First-principles data

Q: What does r²SCAN give for an ordered alloy with Os substituting for 1 of 16 Ru atoms in elemental ruthenium (space group P6$_{3}$/mmc) (neutral Ru15Os cell of symmetry P-6m2, in tension along [0001], other stresses relaxed)?
A: The transverse strain along [2$\bar{1}$$\bar{1}$0] at 1% tensile strain is -0.2 %, the transverse strain along [2$\bar{1}$$\bar{1}$0] at 2.5% tensile strain is -0.5 %, the transverse strain along [2$\bar{1}$$\bar{1}$0] at 5% tensile strain is -1.0 %, the transverse strain along [2$\bar{1}$$\bar{1}$0] at 7.5% tensile strain is -1.3 %, the transverse strain along [2$\bar{1}$$\bar{1}$0] at 8.8% tensile strain is -1.5 % and the transverse strain along [2$\bar{1}$$\bar{1}$0] at 10% tensile strain is -1.7 %.

Q: What does r²SCAN give for tetragonal niobium trialuminide (space group I4/mmm) (D022 structure, in tension along [001], other stresses relaxed) (remark: past the first instability in r2SCAN)?
A: The lateral strain ε$_{lat}$ normal to the plane containing the load axis and [100] at 17.5% longitudinal tensile strain is -1.2 %, the lateral strain ε$_{lat}$ normal to the plane containing the load axis and [100] at 20% longitudinal tensile strain is -1.3 %, the lateral strain ε$_{lat}$ normal to the plane containing the load axis and [100] at 22.5% longitudinal tensile strain is -1.5 %, the lateral strain ε$_{lat}$ normal to the plane containing the load axis and [100] at 25% longitudinal tensile strain is -1.6 %, the lateral strain ε$_{lat}$ normal to the plane containing the load axis and [100] at 27.5% longitudinal tensile strain is -1.7 % and the lateral strain ε$_{lat}$ normal to the plane containing the load axis and [100] at 30% longitudinal tensile strain is -1.8 %.

Task: estimate the r²SCAN result for cubic tantalum(IV) carbide (space group Fm$\bar{3}$m) (in tension along [110], other stresses relaxed) (remark: past the first instability in r2SCAN).
Answer: transverse strain along [001] at 40% tensile strain -5.4 %, transverse strain along [001] at 42.5% tensile strain -5.5 % and transverse strain along [001] at 45% tensile strain -5.7 %

Q: What does r²SCAN give for tetragonal vanadium trialuminide (space group I4/mmm) (D022 structure, in tension along [110], other stresses relaxed)?
A: The lateral strain ε$_{lat}$ normal to the plane containing the load axis and [001] at 15% longitudinal tensile strain is -0.6 %, the lateral strain ε$_{lat}$ normal to the plane containing the load axis and [001] at 17.5% longitudinal tensile strain is -0.7 %, the lateral strain ε$_{lat}$ normal to the plane containing the load axis and [001] at 20% longitudinal tensile strain is -0.7 % and the lateral strain ε$_{lat}$ normal to the plane containing the load axis and [001] at 22.5% longitudinal tensile strain is -0.8 %.